formula, symmetry, system, theory, remark, result
Hf3TaAl2C2, P3m1, "Y substituting for Hf (site 2 of 3), 1 in 12", HSE06, -, density of states within about 0.4 eV of the Fermi level 0.280 states/eV per atom
CuAuY2Si2, #187, -, HSE12s, -, density of states within about 0.4 eV of the Fermi level 0.305 states/eV per atom
PbAu2Yb2, #127, -, r2SCAN+SOC, "doubtful: the average over energy may be far from the value at the Fermi level itself, and can even change the other way", density of states within about 0.4 eV of the Fermi level 3.878 states/eV per atom
InCu4Pd7, #2, "neutral vacant Pd site (site 3 of 4), 24-atom cell", HSE06, -, density of states within about 0.4 eV of the Fermi level 0.264 states/eV per atom
phi-In2Ag, -, "Na substitutional on Ag, 25% Na", PBEsol, -, density of states within about 0.4 eV of the Fermi level 0.386 states/eV per atom
Sr6NbO8, I4/mmm, "N substituting for O (6-fold site), 1 in 16", PBEsol, -, density of states within about 0.4 eV of the Fermi level 0.365 states/eV per atom
NbHfCN, #156, -, rev-vdW-DF2, -, density of states within about 0.4 eV of the Fermi level 0.341 states/eV per atom
IrMo3, #223, "Bi substitutional on Mo, 1 in 24", HSEsol, -, density of states within about 0.4 eV of the Fermi level 0.790 states/eV per atom
Al5Ta4, #139, "Pb substitutional on Al (next to 8 Al and 4 Ta), 1 in 15", HSE06, -, density of states within about 0.4 eV of the Fermi level 0.344 states/eV per atom
TiZr4Hf3N8, #156, "C substitutional on N (site 2 of 8), 12.5% C", PBEsol, -, density of states within about 0.4 eV of the Fermi level 0.260 states/eV per atom
CuPtZr4, #123, "Au substitutional on Pt, 1 in 4", LDA, -, density of states within about 0.4 eV of the Fermi level 0.752 states/eV per atom
PtLaMgGe2, #119, -, HSE06, -, density of states within about 0.4 eV of the Fermi level 0.204 states/eV per atom
GaTi4GeN2, #187, "Sn substitutional on Ga, 1 in 4", rev-vdW-DF2, -, density of states within about 0.4 eV of the Fermi level 0.523 states/eV per atom
AuAgLa3, #63, -, BEEF-vdW, -, density of states within about 0.4 eV of the Fermi level 1.284 states/eV per atom; energy of mixing from La3Au2 and La3Ag2 in the I4/mmm structure 0.272 meV/atom
Al4GaSe7, #31, "neutral vacant Al site (site 1 of 2), 24-atom cell", HSE06, "doubtful: the average over energy may be far from the value at the Fermi level itself, and can even change the other way", density of states within about 0.4 eV of the Fermi level 0.144 states/eV per atom
HfZr3Se6Te2, Cm, "Br substituting for Se (site 4 of 6), 1 in 24", rVV10, -, density of states within about 0.4 eV of the Fermi level 0.272 states/eV per atom
PdTe4, #53, -, r2SCAN+SOC, -, density of states within about 0.4 eV of the Fermi level 0.474 states/eV per atom
Al3Pd2La, #191, -, HSE06, -, density of states within about 0.4 eV of the Fermi level 0.378 states/eV per atom
In3Co2Zr3, #157, "neutral antisite Zr on the Co sublattice, 24-atom cell", HSEsol, -, density of states within about 0.4 eV of the Fermi level 0.498 states/eV per atom
Ag4CaP2, #65, "Si substitutional on P, 8.33% Si", HSE06, -, density of states within about 0.4 eV of the Fermi level 0.194 states/eV per atom
CuAu-type IrNb, -, "In substitutional on Nb, 1 in 16", r2SCAN-L, -, density of states within about 0.4 eV of the Fermi level 0.790 states/eV per atom
In5S7, #12, -, PBEsol, -, density of states within about 0.4 eV of the Fermi level 0.164 states/eV per atom; shear modulus (Hill average) 19.30 GPa; Young's modulus (Hill average) 49.83 GPa; Poisson's ratio (Hill average) 0.291; longitudinal speed of sound in a polycrystal 3.617 km/s; transverse speed of sound in a polycrystal 1.963 km/s
Ir4ScLa2Sb3, #21, "Cu substitutional on Ir (site 1 of 3), 1 in 12", HSE06, -, density of states within about 0.4 eV of the Fermi level 0.407 states/eV per atom
AgCuPd2La2Ca2, #8, -, r2SCAN+SOC, -, density of states within about 0.4 eV of the Fermi level 0.653 states/eV per atom; energy of mixing from CaLaPdCu and CaLaPdAg in the Amm2 structure 3.159 meV/atom
Cd2Th, #191, -, PBEsol, -, density of states within about 0.4 eV of the Fermi level 0.764 states/eV per atom
Ag5Pb2O6, P-31m, "neutral He interstitial, 39-atom cell", r2SCAN, -, density of states within about 0.4 eV of the Fermi level 0.093 states/eV per atom
Sc2AgSi2, P4/mbm, "Zr substituting for Sc, 1 in 12", PBEsol, -, density of states within about 0.4 eV of the Fermi level 0.470 states/eV per atom
ScY2MgC, #123, "neutral antisite Mg on the Sc sublattice, 40-atom cell", HISS, -, density of states within about 0.4 eV of the Fermi level 0.591 states/eV per atom
Sn2Pd4ScMg, #166, "neutral antisite Mg on the Sc sublattice, 32-atom cell", GAM, -, density of states within about 0.4 eV of the Fermi level 0.422 states/eV per atom
Sn4Ge11Si, P3m1, -, HISS, -, density of states within about 0.4 eV of the Fermi level 0.057 states/eV per atom
PdMnP, #157, -, BLYP, -, density of states within about 0.4 eV of the Fermi level 0.634 states/eV per atom; spin polarisation near the Fermi level -50.33 %; largest spin moment on one atom 2.251 μB
CsCl-type AlRu, -, "Y substitutional on Ru, 1 in 16", HSE06, -, density of states within about 0.4 eV of the Fermi level 0.489 states/eV per atom